DFT results

At the r²SCAN+rVV10 level, t-phase HfO₂ (P42/nmc) with 12.5% Al (cation-site basis) and 3.12% compensating O vacancies (O-site basis) (in-plane lattice fixed to the polar phase's (111) plane at +2% biaxial strain, most stable orientation of this phase, one Hf₂₈Al₄O₆₂ special quasirandom structure) (remark: not checked against measurements; the tetragonal cell is distorted, and is tetragonal only on average) shows a mean optical permittivity of 4.44. At the r2SCAN level, polar o-ZrO₂ co-doped with cation-site Al (6.25%) and anion-site F (3.12%) (zero stress, one Zr₃₀Al₂O₆₂F₂ special quasirandom structure (SQS)) (remark: not checked against measurements) shows a mean optical permittivity of 4.86. At the LDA level, Ga,F-codoped monoclinic ZrO₂ (P21/c) with Ga on 12.5% of cation sites and F on 6.25% of anion sites (zero stress, one Zr₂₈Ga₄O₆₀F₄ special quasirandom structure (SQS)) (remark: not checked against measurements) shows a mean optical permittivity of 5.04. At the r2SCAN level, t-phase HfO₂ (P42/nmc) with 3.12% Ba (cation-site basis) and 1.56% compensating O vacancies (O-site basis) (zero stress, one Hf₃₁BaO₆₃ special quasirandom structure (SQS)) (remark: not checked against measurements; the tetragonal cell is distorted, and is tetragonal only on average) shows a mean optical permittivity of 4.72. At the r2SCAN level, tetragonal (P42/nmc) Hf0.5Zr0.5O2 with N on 6.25% of the anion sites and compensating vacancies on 3.12% of the O sites (stress-free, one quasi-random Hf16Zr16O58N4 cell) (remark: not checked against measurements; the tetragonal cell is distorted, and is tetragonal only on average; the cell is held, and may deform if free) shows a mean optical permittivity of 5.10. According to PBEsol, polar orthorhombic (Pca2_1) HfO₂, Y on 6.25% of cation sites, Si on 3.12% of cation sites, compensating O vacancies on 1.56% of O sites (zero stress, one Hf₂₉Y₂SiO₆₃ special quasirandom structure (SQS)) (remark: not checked against measurements) has a mean optical permittivity of 5.01. At the LDA level, tetragonal (P42/nmc) HfO2 with Zr on 75% of the cation sites, with the dopants filling adjacent cation planes in turn, normal to the polar phase's a axis (stress-free, Zr24Hf8O64 cell) (remark: not checked against measurements) shows a mean optical permittivity of 5.50. At the PBEsol level, HfO₂:Cd (Pca2₁, 6.25% cation-site substitution, 3.12% of O sites vacant for charge balance) (zero stress, one Hf₃₀Cd₂O₆₂ special quasirandom structure (SQS)) (remark: not checked against measurements) shows a mean optical permittivity of 5.10. At the r2SCAN level, polar orthorhombic (Pca21) HfO₂ with La on 6.25% of the cation sites and Nb on 6.25% of the cation sites (zero stress, one Hf₂₈La₂Nb₂O₆₄ special quasirandom structure (SQS)) (remark: not checked against measurements) shows a mean optical permittivity of 4.81. According to r2SCAN, t-phase Hf₀.₅Zr₀.₅O₂ (P42/nmc) with 18.8% In (cation-site basis) and 4.69% compensating O vacancies (O-site basis) (zero stress, one Hf₁₃Zr₁₃In₆O₆₁ special quasirandom structure (SQS)) (remark: not checked against measurements; the tetragonal cell is distorted, and is tetragonal only on average; nearer to cubic than to tetragonal) has a mean optical permittivity of 4.79. According to r²SCAN+rVV10, Hf₀.₅Zr₀.₅O₂ with the monoclinic P21/c structure, Fe acceptors on 6.25% of the cation sublattice, O-site vacancies (1.56%) providing charge compensation (zero stress, one Hf₁₅Zr₁₅Fe₂O₆₃ special quasirandom structure (SQS)) (remark: not checked against measurements) has a mean optical permittivity of 4.81. At the HSE06 level, m-phase ZrO₂ (P21/c) containing scandium at 3.12% and tantalum at 3.12% of all cations (zero stress, one Zr₃₀ScTaO₆₄ special quasirandom structure (SQS)) (remark: not checked against measurements) shows a mean optical permittivity of 4.52. At the HSE06 level, polar orthorhombic (Pca21) Hf₀.₅Zr₀.₅O₂ with La on 3.12% of the cation sites and Ta on 3.12% of the cation sites (zero stress, one Hf₁₅Zr₁₅LaTaO₆₄ special quasirandom structure (SQS)) (remark: not checked against measurements) shows a mean optical permittivity of 4.56. At the r²SCAN+rVV10 level, polar orthorhombic (Pca2_1) ZrO₂, Al on 6.25% of cation sites, Gd on 6.25% of cation sites, compensating O vacancies on 3.12% of O sites (zero stress, one Zr₂₈Al₂Gd₂O₆₂ special quasirandom structure (SQS)) (remark: not checked against measurements; a more distorted form of the stress-free polar phase is lower) shows a mean optical permittivity of 4.85. At the r²SCAN+rVV10 level, monoclinic (P21/c) ZrO2 with Pb on 6.25% of the cation sites and compensating vacancies on 3.12% of the O sites (stress-free, one quasi-random Zr30Pb2O62 cell) (remark: not checked against measurements) shows a mean optical permittivity of 5.02. According to PBEsol, (Al, Nb)-codoped t-HfO₂ (P42/nmc) with dopants on 6.25% and 6.25% of cation sites, respectively (zero stress, one Hf₂₈Al₂Nb₂O₆₄ special quasirandom structure (SQS)) (remark: not checked against measurements; the tetragonal cell is distorted, and is tetragonal only on average; the cell is held, and may deform if free) has a mean optical permittivity of 5.07. According to r²SCAN+rVV10, monoclinic (P21/c) ZrO2 with N on 1.56% of the anion sites and F on 1.56% of the anion sites (Zr₃₂O₆₂NF periodic cell, no epitaxial constraint, relaxed lattice) (remark: not checked against measurements) has a mean optical permittivity of 4.90. At the PBEsol level, m-phase ZrO₂ (P21/c) containing gadolinium at 6.25% and niobium at 6.25% of all cations (zero stress, one Zr₂₈Gd₂Nb₂O₆₄ special quasirandom structure (SQS)) (remark: not checked against measurements) shows a mean optical permittivity of 5.37. At the HSE06 level, polar orthorhombic (Pca21) Hf0.5Zr0.5O2 with Y on 6.25% of the cation sites and Ta on 6.25% of the cation sites (stress-free, one quasi-random Hf14Zr14Y2Ta2O64 cell) (remark: not checked against measurements) shows a mean optical permittivity of 4.55. At the r²SCAN+rVV10 level, monoclinic (P21/c) ZrO2 with Gd on 6.25% of the cation sites, Ga on 6.25% of the cation sites and compensating vacancies on 3.12% of the O sites (stress-free, one quasi-random Zr28Gd2Ga2O62 cell) (remark: not checked against measurements) shows a mean optical permittivity of 4.74. At the LDA level, polar orthorhombic (Pca2_1) HfO₂, Y on 12.5% of cation sites, Si on 6.25% of cation sites, compensating O vacancies on 3.12% of O sites (zero stress, one Hf₂₆Y₄Si₂O₆₂ special quasirandom structure (SQS)) (remark: not checked against measurements) shows a mean optical permittivity of 4.87. According to r2SCAN, tetragonal (P42/nmc) HfO2 with Al on 6.25% of the cation sites and Ta on 6.25% of the cation sites (clamped to the polar phase's (001) plane at +2% biaxial strain, in its own lowest orientation, one quasi-random Hf28Al2Ta2O64 cell) (remark: not checked against measurements; the tetragonal cell is distorted, and is tetragonal only on average) has a mean optical permittivity of 4.57. At the HSE06 level, cerium-doped ZrO₂, monoclinic P21/c polymorph, 3.12% cation-site doping (zero stress, one Zr₃₁CeO₆₄ special quasirandom structure (SQS)) (remark: not checked against measurements) shows a mean optical permittivity of 4.54. According to r2SCAN, t-phase Hf₀.₅Zr₀.₅O₂ (P42/nmc) with 18.8% Gd (cation-site basis) and 4.69% compensating O vacancies (O-site basis) (zero stress, one Hf₁₃Zr₁₃Gd₆O₆₁ special quasirandom structure (SQS)) (remark: not checked against measurements; the tetragonal cell is distorted, and is tetragonal only on average; nearer to cubic than to tetragonal) has a mean optical permittivity of 4.74. At the HSE06 level, t-phase HfO₂ (P42/nmc) with 6.25% B (cation-site basis) and 1.56% compensating O vacancies (O-site basis) (zero stress, one Hf₃₀B₂O₆₃ special quasirandom structure (SQS)) (remark: not checked against measurements; the tetragonal cell is distorted, and is tetragonal only on average) shows a mean optical permittivity of 4.29. At the LDA level, (Sc, W)-codoped t-Hf₀.₅Zr₀.₅O₂ (P42/nmc) with dopants on 6.25% and 3.12% of cation sites, respectively (zero stress, one Zr₁₅Hf₁₄Sc₂WO₆₄ special quasirandom structure (SQS)) (remark: not checked against measurements) shows a mean optical permittivity of 5.46. At the r2SCAN level, Hf₀.₅Zr₀.₅O₂, tetragonal, S.G. P42/nmc (in-plane lattice fixed to the polar phase's (001) plane at -2% biaxial strain, most stable orientation of this phase, one Hf₁₆Zr₁₆O₆₄ special quasirandom structure) (remark: not checked against measurements) shows a mean optical permittivity of 4.91. At the r²SCAN+rVV10 level, polar orthorhombic (Pca2_1) HfO₂, Al on 12.5% of cation sites, Ce on 6.25% of cation sites, compensating O vacancies on 3.12% of O sites (zero stress, one Hf₂₆Al₄Ce₂O₆₂ special quasirandom structure (SQS)) (remark: not checked against measurements) shows a mean optical permittivity of 4.71. According to r²SCAN+rVV10, tetragonal (P42/nmc) ZrO2 with Y on 12.5% of the cation sites and compensating vacancies on 3.12% of the O sites, with the dopants filling adjacent cation planes in turn, normal to the polar phase's a axis (Zr₂₈Y₄O₆₂ periodic cell, no epitaxial constraint, relaxed lattice) (remark: the tetragonal cell is distorted, and is tetragonal only on average) has a mean optical permittivity of 4.92. At the PBEsol level, tetragonal P42/nmc ZrO₂ with Ti substituting 6.25% of the cations (in-plane lattice fixed to the polar phase's (111) plane at -3% biaxial strain, most stable orientation of this phase, one Zr₃₀Ti₂O₆₄ special quasirandom structure) (remark: not checked against measurements; the tetragonal cell is distorted, and is tetragonal only on average) shows a mean optical permittivity of 5.46. At the HSE06 level, t-phase HfO₂ (P42/nmc) with 18.8% Cr (cation-site basis) and 4.69% compensating O vacancies (O-site basis) (zero stress, one Hf₂₆Cr₆O₆₁ special quasirandom structure (SQS)) (remark: not checked against measurements; the tetragonal cell is distorted, and is tetragonal only on average) shows a mean optical permittivity of 4.48. According to r2SCAN, t-ZrO₂ (space group P42/nmc) with 12.5% Ge placed in adjacent cation planes in turn, the planes perpendicular to b of the polar phase (Zr₂₈Ge₄O₆₄ periodic cell, no epitaxial constraint, relaxed lattice) (remark: not checked against measurements) has a mean optical permittivity of 4.98.